wurtzite ZnO(10-10), initially bare, with O replaced by 2 F at 0.7 per nm², recoil ejection of Zn from the surface, kick along the outward normal to the Zn atom, which has 2 Zn-O and 2 Zn-F bonds to the surface and lies 1.36 Å below the highest atom, 1.34 nm² cell at 0 K, one trajectory after a recoil of 9.324 eV by r2SCAN molecular dynamics → ΔE_pot at 117.8 fs 6.22 eV, ΔE_pot at 144.04 fs 6.94 eV
initially adsorbate-free TiN(100) slab with H added at an areal density of 16.8 nm⁻², recoil ejection of NH3 from the surface, kick along the outward normal to the group NH3 as a whole, which has 1 N-Ti bond to the surface and whose N lies 0.49 Å below the highest atom, 0.71 nm² cell at 0 K, one trajectory after a recoil of 1.636 eV by r2SCAN molecular dynamics (remark: may be off, as the trajectory didn't conserve energy well) → ΔE_pot at 13.3 fs 0.49 eV, ΔE_pot at 28.3 fs 0.97 eV, ΔE_pot at 49.3 fs 1.27 eV, ΔE_pot at 76.3 fs 1.35 eV, ΔE_pot at 106.3 fs 1.41 eV
pristine (-111) facet of m-HfO2, one impact of a neutral 50 eV Ar atom, incident at 75° from the normal, on a line that passes 0.52 Å from O at the top and 1.84 Å from Hf 0.9 Å below the top, slab at 0 K, depths below the host's highest atom, negative above it by r2SCAN molecular dynamics (remark: one trajectory, not a mean) → ΔE_pot at 25.9 fs -0.05 eV, ΔE_pot at 30.1 fs -0.02 eV, ΔE_pot at 46.9 fs 1.50 eV, ΔE_pot at 57.9 fs 14.16 eV, ΔE_pot at 61.3 fs 15.30 eV, ΔE_pot at 86.9 fs 10.99 eV
GaAs(110), with one OH on each top Ga and one H on each top As, recoil ejection of OH from the surface, kick along the outward normal to the group OH as a whole, which has 1 O-Ga bond to the surface and whose O lies 0.49 Å below the highest atom, 1.35 nm² cell at 0 K, one trajectory after a recoil of 4.743 eV by r2SCAN molecular dynamics → ΔE_pot at 7.62 fs 1.03 eV, ΔE_pot at 16.37 fs 2.23 eV, ΔE_pot at 26.87 fs 3.13 eV, ΔE_pot at 41.87 fs 3.61 eV, ΔE_pot at 59.87 fs 3.93 eV, ΔE_pot at 80.87 fs 4.14 eV
2×1 reconstructed Si0.5Ge0.5(100) surface, each dimer atom bearing one H, with O added at a density of 6.5 per square nanometre, recoil ejection of SiH from the surface, kick along the outward normal to the group SiH as a whole, which has 3 Si-O bonds to the surface and whose Si lies 1.21 Å below the highest atom, 1.22 nm² cell at 0 K, one trajectory after a recoil of 19.42 eV by r2SCAN molecular dynamics → ΔE_pot at 4.81 fs 2.56 eV, ΔE_pot at 9.77 fs 6.69 eV, ΔE_pot at 16.8 fs 10.49 eV, ΔE_pot at 25.07 fs 12.26 eV, ΔE_pot at 47.26 fs 11.62 eV
α-cristobalite SiO2(101) with 4.9 F per nm², one impact of a neutral 25 eV Ar atom, incident along the normal, on a line that passes 0.67 Å from F 0.9 Å above the top and 1.21 Å from Si 0.6 Å below the top, slab at 0 K, depths below the host's highest atom, negative above it by r2SCAN molecular dynamics (remark: one trajectory, not a mean) → ΔE_pot at 54.7 fs 11.12 eV, ΔE_pot at 102.6 fs 14.29 eV, ΔE_pot at 122.7 fs 13.24 eV, ΔE_pot at 141.4 fs 12.77 eV, ΔE_pot at 177.4 fs 11.10 eV, ΔE_pot at 219.4 fs 11.14 eV
clean Mo(110) + 4.8 S/nm², recoil ejection of S from the surface, kick along the outward normal to the S atom, which has 3 S-Mo bonds to the surface and is outermost, 0.84 nm² cell at 0 K, one trajectory after a recoil of 6.297 eV by r2SCAN molecular dynamics → ΔE_pot at 8.9 fs 1.31 eV, ΔE_pot at 19.91 fs 3.36 eV, ΔE_pot at 35.28 fs 4.72 eV, ΔE_pot at 52.91 fs 5.32 eV, ΔE_pot at 82.58 fs 5.78 eV
WS2 in the monolayer limit, one impact of a neutral 25 eV Ar atom, incident along the normal, on a line that passes 1.08 Å from S at the top and 1.12 Å from W 1.6 Å below the top, slab at 0 K, depths below the host's highest atom, negative above it by r2SCAN molecular dynamics (remark: one trajectory, not a mean) → ΔE_pot at 681.5 fs 7.00 eV
β-Si3N4(0001) with 6.0 NH2 and 6.0 NH per nm², after 6.0 exchanges per nm² of NH2 for F, one impact of a neutral 25 eV Ar atom, incident along the normal, on a line that passes 0.14 Å from H 0.7 Å above the top and 0.53 Å from N 0.2 Å below the top, slab at 0 K, depths below the host's highest atom, negative above it by r2SCAN molecular dynamics (remark: the total energy wasn't well conserved; one trajectory, not a mean) → ΔE_pot at 226.1 fs 6.33 eV, ΔE_pot at 266.8 fs 4.75 eV
m-ZrO2(-111) surface, modified from bare by replacing O with 2 Br (5.3 nm⁻²), recoil ejection of ZrBr2 from the surface, kick along the outward normal to the group ZrBr2 as a whole, which has 2 Zr-O and 2 Zr-Br bonds to the surface and whose Zr lies 1.93 Å below the highest atom, 1.33 nm² cell at 0 K, one trajectory after a recoil of 12.04 eV by r2SCAN molecular dynamics (remark: may be off, as the trajectory didn't conserve energy well) → ΔE_pot at 16.96 fs 1.01 eV, ΔE_pot at 34.95 fs 2.15 eV, ΔE_pot at 55.49 fs 2.92 eV, ΔE_pot at 79.11 fs 4.08 eV, ΔE_pot at 103.11 fs 5.03 eV, ΔE_pot at 132.22 fs 5.42 eV
(100)-oriented Si slab with a 2×1 reconstruction and every dimer atom singly terminated by F, one impact of a neutral 15 eV Ar atom, incident along the normal, aimed at a point 0.1 Å from the middle of the widest gap between the top atoms, on a line that passes 1.89 Å from Si 1.2 Å below the top and 0.15 Å from Si 2.5 Å below the top, slab at 0 K, depths below the host's highest atom, negative above it by r2SCAN molecular dynamics (remark: one trajectory, not a mean) → ΔE_pot at 49.1 fs 7.34 eV, ΔE_pot at 53.9 fs 9.01 eV, ΔE_pot at 155.6 fs 11.70 eV, ΔE_pot at 281.6 fs 10.29 eV, ΔE_pot at 386.6 fs 10.08 eV, ΔE_pot at 476.6 fs 7.58 eV
clean Ge(100)-p(2×2) buckled-dimer surface after addition of 9.4 F atoms per nm², recoil ejection of GeF from the surface, kick along the outward normal to the group GeF as a whole, which has 2 Ge-Ge and 2 Ge-F bonds to the surface and whose Ge lies 1.73 Å below the highest atom, 1.28 nm² cell at 0 K, one trajectory after a recoil of 5.927 eV by r2SCAN molecular dynamics → ΔE_pot at 15.57 fs 0.97 eV, ΔE_pot at 32.73 fs 2.36 eV, ΔE_pot at 52.3 fs 2.96 eV, ΔE_pot at 75.19 fs 3.13 eV, ΔE_pot at 98.07 fs 3.47 eV, ΔE_pot at 120.95 fs 3.70 eV